Computed values

polar orthorhombic (Pca21) Hf0.5Zr0.5O2 with La on 12.5% of the cation sites, Ge on 6.25% of the cation sites and compensating vacancies on 3.12% of the O sites (stress-free, one quasi-random Hf13Zr13La4Ge2O62 cell, single domain, axis 1 the long one and 3 along the polarization as counted from fluorite) was studied in GGA-PBEsol (remark: not checked against measurements), where its piezoelectric coefficient e33 equals -0.42 C m⁻², its piezoelectric coefficient e31 equals -0.24 C m⁻², its piezoelectric coefficient e32 equals -0.39 C m⁻², its piezoelectric coefficient e15 equals 0.27 C m⁻² and its piezoelectric coefficient e24 equals 0.98 C m⁻².

Within GGA-PBEsol, Y-substituted wurtzite Al0.75Sc0.25N (8.33% cation-site substitution) ((0001) film, +1% epitaxial strain, one Al32Sc12Y4N48 SQS supercell, single-domain state) (remark: not checked against measurements) is found to have a piezoelectric coefficient e33 of 2.84 C m⁻², a piezoelectric coefficient e31 of -0.75 C m⁻², a piezoelectric coefficient e15 of -0.24 C m⁻² and a piezoelectric stress constant e31,f of a clamped thin film of -2.72 C m⁻².

Within GGA-PBEsol, wurtzite GaN with B on 16.7% of the cation sites ((0001) film at +3% biaxial strain, one quasi-random Ga40B8N48 cell, single domain) (remark: not checked against measurements) is found to have a piezoelectric coefficient e33 of 1.10 C m⁻², a piezoelectric coefficient e31 of -0.03 C m⁻², a piezoelectric coefficient e15 of -0.05 C m⁻² and a piezoelectric stress constant e31,f of a clamped thin film of -0.30 C m⁻².

Within r²SCAN, (Zn, Zr)-codoped w-AlN with Zn on 12.5% and Zr on 12.5% of cation sites (fully relaxed, single Al36Zn6Zr6N48 SQS, single domain) (remark: not checked against measurements) is found to have a piezoelectric coefficient e33 of 2.08 C m⁻², a piezoelectric coefficient e31 of -0.73 C m⁻², a piezoelectric coefficient e15 of -0.28 C m⁻² and a piezoelectric stress constant e31,f of a clamped thin film of -1.63 C m⁻².

(B, Y)-codoped w-AlN with B on 16.7% and Y on 16.7% of cation sites (fully relaxed, single Al32B8Y8N48 SQS, single domain) was studied in HSE (remark: not checked against measurements), where its piezoelectric coefficient e33 equals 1.86 C m⁻², its piezoelectric coefficient e31 equals -0.49 C m⁻², its piezoelectric coefficient e15 equals -0.37 C m⁻² and its piezoelectric stress constant e31,f of a clamped thin film equals -1.22 C m⁻².

wurtzite AlN with Y on 8.33% of the cation sites, with the dopants filling whole columns along c (stress-free, Al44Y4N48 cell, single domain) was studied in LDA (remark: not checked against measurements), where its piezoelectric coefficient e33 equals 1.69 C m⁻², its piezoelectric coefficient e31 equals -0.68 C m⁻², its piezoelectric coefficient e15 equals -0.42 C m⁻² and its piezoelectric stress constant e31,f of a clamped thin film equals -1.26 C m⁻².

Within r²SCAN, Sc-substituted wurtzite GaN (41.7% cation-site substitution) ((0001) film, -3% epitaxial strain, one Ga28Sc20N48 SQS supercell, single-domain state) (remark: not checked against measurements) is found to have a piezoelectric coefficient e33 of 0.83 C m⁻², a piezoelectric coefficient e31 of -0.63 C m⁻², a piezoelectric coefficient e15 of -0.42 C m⁻² and a piezoelectric stress constant e31,f of a clamped thin film of -1.01 C m⁻².

strontium-doped Hf0.5Zr0.5O2 in the polar Pca2_1 phase, Sr on 3.12% of cation sites with compensating V_O on 1.56% of O sites ((111) film, +2% biaxial strain, Zr16Hf15SrO63 SQS cell, single domain, axis 1 = long axis, axis 3 ∥ P (fluorite reference)) was studied in r²SCAN (remark: not checked against measurements), where its piezoelectric coefficient e33 equals -1.36 C m⁻², its piezoelectric coefficient e31 equals -2.67 C m⁻², its piezoelectric coefficient e32 equals -1.93 C m⁻², its piezoelectric coefficient e15 equals -0.52 C m⁻² and its piezoelectric coefficient e24 equals 0.57 C m⁻².

calcium-doped HfO2 in the polar Pca2_1 phase, Ca on 3.12% of cation sites with compensating V_O on 1.56% of O sites (no applied stress, random alloy modelled by one Hf31CaO63 SQS, single-domain, axis convention: 1 the longest axis, 3 parallel to P on the fluorite-referenced branch) was studied in HSE (remark: not checked against measurements), where its piezoelectric coefficient e33 equals -1.17 C m⁻², its piezoelectric coefficient e31 equals -1.64 C m⁻², its piezoelectric coefficient e32 equals -1.38 C m⁻², its piezoelectric coefficient e15 equals -0.28 C m⁻² and its piezoelectric coefficient e24 equals 0.49 C m⁻².

(Mg, Zr)-codoped w-AlN with Mg on 16.7% and Zr on 16.7% of cation sites ((0001) film, +2% epitaxial strain, one Al32Mg8Zr8N48 SQS supercell, single-domain state) was studied in LDA (remark: not checked against measurements), where its piezoelectric coefficient e33 equals 3.38 C m⁻², its piezoelectric coefficient e31 equals -0.73 C m⁻², its piezoelectric coefficient e15 equals -0.20 C m⁻² and its piezoelectric stress constant e31,f of a clamped thin film equals -3.31 C m⁻².

Within HSE, (Zn, Hf)-codoped w-GaN with Zn on 12.5% and Hf on 12.5% of cation sites (fully relaxed, single Ga36Zn6Hf6N48 SQS, single domain) (remark: not checked against measurements) is found to have a piezoelectric coefficient e33 of 1.42 C m⁻², a piezoelectric coefficient e31 of -0.55 C m⁻², a piezoelectric coefficient e15 of -0.25 C m⁻² and a piezoelectric stress constant e31,f of a clamped thin film of -1.09 C m⁻².

iron-doped Hf0.5Zr0.5O2 in the polar Pca2_1 phase, Fe on 6.25% of cation sites with compensating V_O on 1.56% of O sites (no applied stress, random alloy modelled by one Hf15Zr15Fe2O63 SQS, single-domain, axis convention: 1 the longest axis, 3 parallel to P on the fluorite-referenced branch) was studied in r2SCAN+rVV10 (remark: not checked against measurements), where its piezoelectric coefficient e33 equals -1.75 C m⁻², its piezoelectric coefficient e31 equals -2.20 C m⁻², its piezoelectric coefficient e32 equals -1.96 C m⁻², its piezoelectric coefficient e15 equals -0.32 C m⁻² and its piezoelectric coefficient e24 equals 0.63 C m⁻².

Hf0.5Zr0.5O2 (polar orthorhombic, No. 29) doped with Ta on 3.12% of cation sites and N on 1.56% of anion sites (no applied stress, random alloy modelled by one Zr16Hf15TaO63N SQS, single-domain, axis convention: 1 the longest axis, 3 parallel to P on the fluorite-referenced branch) was studied in r2SCAN+rVV10 (remark: not checked against measurements), where its piezoelectric coefficient e33 equals -1.48 C m⁻², its piezoelectric coefficient e31 equals -1.73 C m⁻², its piezoelectric coefficient e32 equals -1.69 C m⁻², its piezoelectric coefficient e15 equals -0.28 C m⁻² and its piezoelectric coefficient e24 equals 0.71 C m⁻².

Within r2SCAN+rVV10, polar orthorhombic (Pca21) Hf0.5Zr0.5O2 with Gd on 6.25% of the cation sites and compensating vacancies on 1.56% of the O sites ((111) film at +2% biaxial strain, one quasi-random Hf15Zr15Gd2O63 cell, single domain, axis 1 the long one and 3 along the polarization as counted from fluorite) (remark: not checked against measurements) is found to have a piezoelectric coefficient e33 of -1.48 C m⁻², a piezoelectric coefficient e31 of -2.27 C m⁻², a piezoelectric coefficient e32 of -1.99 C m⁻², a piezoelectric coefficient e15 of -0.34 C m⁻² and a piezoelectric coefficient e24 of 0.69 C m⁻².

Within LDA, gallium-doped ZrO2 in the polar Pca2_1 phase, Ga on 6.25% of cation sites with compensating V_O on 1.56% of O sites ((001) film, 0% biaxial strain, Zr30Ga2O63 SQS cell, single domain, axis 1 = long axis, axis 3 ∥ P (fluorite reference)) (remark: not checked against measurements) is found to have a piezoelectric coefficient e33 of -1.32 C m⁻², a piezoelectric coefficient e31 of -0.27 C m⁻², a piezoelectric coefficient e32 of -1.68 C m⁻², a piezoelectric coefficient e15 of -0.05 C m⁻² and a piezoelectric coefficient e24 of 1.10 C m⁻².

Within r2SCAN+rVV10, La-substituted wurtzite Al0.83Sc0.17N (4.17% cation-site substitution) (fully relaxed, single Al38Sc8La2N48 SQS, single domain) (remark: not checked against measurements) is found to have a piezoelectric coefficient e33 of 1.81 C m⁻², a piezoelectric coefficient e31 of -0.65 C m⁻², a piezoelectric coefficient e15 of -0.39 C m⁻² and a piezoelectric stress constant e31,f of a clamped thin film of -1.42 C m⁻².

Within r²SCAN, wurtzite ZnO with Be on 25% of the cation sites ((0001) film at -3% biaxial strain, one quasi-random Zn36Be12O48 cell, single domain) (remark: not checked against measurements; functionals disagree widely) is found to have a piezoelectric coefficient e33 of 0.49 C m⁻².

Within r²SCAN, lutetium-doped Hf0.5Zr0.5O2 in the polar Pca2_1 phase, Lu on 6.25% of cation sites with compensating V_O on 1.56% of O sites (no applied stress, random alloy modelled by one Hf15Zr15Lu2O63 SQS, single-domain, axis convention: 1 the longest axis, 3 parallel to P on the fluorite-referenced branch) (remark: not checked against measurements) is found to have a piezoelectric coefficient e33 of -1.18 C m⁻², a piezoelectric coefficient e31 of -1.51 C m⁻², a piezoelectric coefficient e32 of -1.49 C m⁻², a piezoelectric coefficient e15 of -0.23 C m⁻² and a piezoelectric coefficient e24 of 0.65 C m⁻².

samarium-doped Hf0.5Zr0.5O2 in the polar Pca2_1 phase, Sm on 6.25% of cation sites with compensating V_O on 1.56% of O sites (no applied stress, random alloy modelled by one Hf15Zr15Sm2O63 SQS, single-domain, axis convention: 1 the longest axis, 3 parallel to P on the fluorite-referenced branch) was studied in LDA (remark: not checked against measurements), where its piezoelectric coefficient e33 equals -1.67 C m⁻², its piezoelectric coefficient e31 equals -1.02 C m⁻², its piezoelectric coefficient e32 equals -1.55 C m⁻², its piezoelectric coefficient e15 equals -0.13 C m⁻² and its piezoelectric coefficient e24 equals 0.72 C m⁻².

calcium-doped Hf0.5Zr0.5O2 in the polar Pca2_1 phase, Ca on 3.12% of cation sites with compensating V_O on 1.56% of O sites ((001) film, +1% biaxial strain, Zr16Hf15CaO63 SQS cell, single domain, axis 1 = long axis, axis 3 ∥ P (fluorite reference)) was studied in GGA-PBEsol (remark: not checked against measurements), where its piezoelectric coefficient e33 equals -1.58 C m⁻², its piezoelectric coefficient e31 equals -1.80 C m⁻², its piezoelectric coefficient e32 equals -1.62 C m⁻², its piezoelectric coefficient e15 equals -0.34 C m⁻² and its piezoelectric coefficient e24 equals 0.60 C m⁻².

Within GGA-PBEsol, Gd-substituted wurtzite GaN (33.3% cation-site substitution) ((0001) film, +1% epitaxial strain, one Ga32Gd16N48 SQS supercell, single-domain state) (remark: not checked against measurements) is found to have a piezoelectric coefficient e33 of 1.84 C m⁻², a piezoelectric coefficient e31 of -0.60 C m⁻², a piezoelectric coefficient e15 of -0.28 C m⁻² and a piezoelectric stress constant e31,f of a clamped thin film of -1.58 C m⁻².

Gd/Nb co-substituted Pca2₁ ZrO2 (Gd on 3.12% of cation sites, Nb on 3.12% of cation sites) (no applied stress, random alloy modelled by one Zr30GdNbO64 SQS, single-domain, axis convention: 1 the longest axis, 3 parallel to P on the fluorite-referenced branch) was studied in HSE (remark: not checked against measurements), where its piezoelectric coefficient e33 equals -1.50 C m⁻², its piezoelectric coefficient e31 equals -2.29 C m⁻², its piezoelectric coefficient e32 equals -1.88 C m⁻², its piezoelectric coefficient e15 equals -0.36 C m⁻² and its piezoelectric coefficient e24 equals 0.68 C m⁻².

Gd-substituted wurtzite Al0.67Sc0.33N (4.17% cation-site substitution) (fully relaxed, single Al30Sc16Gd2N48 SQS, single domain) was studied in GGA-PBEsol (remark: not checked against measurements), where its piezoelectric coefficient e33 equals 2.76 C m⁻², its piezoelectric coefficient e31 equals -0.77 C m⁻², its piezoelectric coefficient e15 equals -0.26 C m⁻² and its piezoelectric stress constant e31,f of a clamped thin film equals -2.83 C m⁻².

Within GGA-PBEsol, aluminum-doped Hf0.5Zr0.5O2 in the polar Pca2_1 phase, Al on 6.25% of cation sites with compensating V_O on 1.56% of O sites ((001) film, -3% biaxial strain, Hf15Zr15Al2O63 SQS cell, single domain, axis 1 = long axis, axis 3 ∥ P (fluorite reference)) (remark: not checked against measurements) is found to have a piezoelectric coefficient e33 of -0.07 C m⁻², a piezoelectric coefficient e31 of -0.12 C m⁻², a piezoelectric coefficient e32 of -1.53 C m⁻², a piezoelectric coefficient e15 of 0.11 C m⁻² and a piezoelectric coefficient e24 of 1.07 C m⁻².

(Na, Y)-codoped w-ZnO with Na on 8.33% and Y on 8.33% of cation sites (fully relaxed, single Zn40Na4Y4O48 SQS, single domain) was studied in LDA (remark: not checked against measurements), where its piezoelectric coefficient e33 equals 1.58 C m⁻², its piezoelectric coefficient e31 equals -0.75 C m⁻², its piezoelectric coefficient e15 equals -0.58 C m⁻² and its piezoelectric stress constant e31,f of a clamped thin film equals -1.73 C m⁻².

wurtzite Al0.67Sc0.33N with Hf on 18.8% of the cation sites and compensating vacancies on 6.25% of the cation sites (stress-free, one quasi-random Al20Sc16Hf9N48 cell, single domain) was studied in r²SCAN (remark: not checked against measurements), where its piezoelectric coefficient e33 equals 4.67 C m⁻², its piezoelectric coefficient e31 equals -0.80 C m⁻², its piezoelectric coefficient e15 equals -0.04 C m⁻² and its piezoelectric stress constant e31,f of a clamped thin film equals -5.50 C m⁻².

polar orthorhombic (Pca21) Hf0.5Zr0.5O2 with Si on 6.25% of the cation sites ((111) film at -1% biaxial strain, one quasi-random Hf15Zr15Si2O64 cell, single domain, axis 1 the long one and 3 along the polarization as counted from fluorite) was studied in GGA-PBEsol (remark: not checked against measurements), where its piezoelectric coefficient e33 equals -2.03 C m⁻², its piezoelectric coefficient e31 equals -2.15 C m⁻², its piezoelectric coefficient e32 equals -1.80 C m⁻², its piezoelectric coefficient e15 equals -0.44 C m⁻² and its piezoelectric coefficient e24 equals 0.95 C m⁻².

(Zn, Ge)-codoped w-GaN with Zn on 16.7% and Ge on 16.7% of cation sites (fully relaxed, single Ga32Zn8Ge8N48 SQS, single domain) was studied in r2SCAN+rVV10 (remark: not checked against measurements), where its piezoelectric coefficient e33 equals 0.72 C m⁻², its piezoelectric coefficient e31 equals -0.42 C m⁻², its piezoelectric coefficient e15 equals -0.30 C m⁻² and its piezoelectric stress constant e31,f of a clamped thin film equals -0.60 C m⁻².

wurtzite Al0.83Sc0.17N with O on 12.5% of the anion sites and compensating vacancies on 4.17% of the cation sites (stress-free, one quasi-random Al38Sc8N42O6 cell, single domain) was studied in r2SCAN+rVV10 (remark: not checked against measurements), where its piezoelectric coefficient e33 equals 2.22 C m⁻², its piezoelectric coefficient e31 equals -0.81 C m⁻², its piezoelectric coefficient e15 equals -0.28 C m⁻² and its piezoelectric stress constant e31,f of a clamped thin film equals -1.89 C m⁻².

polar orthorhombic (Pca21) ZrO2 with Ti on 6.25% of the cation sites ((001) film at -3% biaxial strain, one quasi-random Zr30Ti2O64 cell, single domain, axis 1 the long one and 3 along the polarization as counted from fluorite) was studied in r2SCAN+rVV10 (remark: not checked against measurements; functionals disagree widely), where its piezoelectric coefficient e33 equals -0.52 C m⁻².

Lu-substituted wurtzite AlN (16.7% cation-site substitution) ((0001) film, +3% epitaxial strain, one Al40Lu8N48 SQS supercell, single-domain state) was studied in GGA-PBEsol (remark: not checked against measurements), where its piezoelectric coefficient e33 equals 2.75 C m⁻², its piezoelectric coefficient e31 equals -0.62 C m⁻², its piezoelectric coefficient e15 equals -0.14 C m⁻² and its piezoelectric stress constant e31,f of a clamped thin film equals -2.18 C m⁻².

Within LDA, Ti-doped wurtzite Al0.67Sc0.33N with Ti on 6.25% of cation sites and charge-compensating vacancies on 2.08% of cation sites (fully relaxed, single Al28Sc16Ti3N48 SQS, single domain) (remark: not checked against measurements) is found to have a piezoelectric coefficient e33 of 3.77 C m⁻², a piezoelectric coefficient e31 of -0.88 C m⁻², a piezoelectric coefficient e15 of -0.14 C m⁻² and a piezoelectric stress constant e31,f of a clamped thin film of -4.64 C m⁻².